DFT results

| Formula | Space group | System | Theory | Remark | Density of states within about 0.2 eV of the Fermi level [states/eV per atom] |
|---|---|---|---|---|---|
| (0001)-oriented hexagonal diamond tin surface | P6$_3$/mmc | slab thickness 15.2 Å, H-passivated | revPBE+D3(BJ) | doubtful | 0.022 |
| (100)-oriented ordered Hf$_{0.25}$Ti$_{0.75}$ surface | Imm2 | film 7.5 angstroms in thickness | GGA-PBEsol | - | 1.150 |